compound & symmetry & case & method & result & experiment \\
\hline
tetragonal TiNbO$_4$(100) slab & I-4m2 & 7.8 Å slab & DFT-r2SCAN & density of states N(E) averaged over approximately E$_F$ ± 0.2 eV 0.258 states/eV per atom; spin polarization near the Fermi level 13.65 %; max. atomic spin moment m$_s$ 0.311 μB & - \\
rhombohedral GaP(11-20) slab & R-3m & 5.8 Å slab & PBE0@PBE & electron affinity (EA) 4.31 eV & GaP (cubic, F-43m): electron affinity 3.8 eV \\